DFT results

Experiment gives HfO2 (phase not stated) a band gap of 6.0 eV. Calculations on cubic HfO<sub>2</sub> with GW (G0W0@PBE) yield a calculated band gap of 5.53 eV.
With r²SCAN, we obtain for BiCl<sub>2</sub>CuS in Cmcm (remark: doubtful: it includes the strain energy of another functional's geometry) a formation energy of -0.74 eV per atom.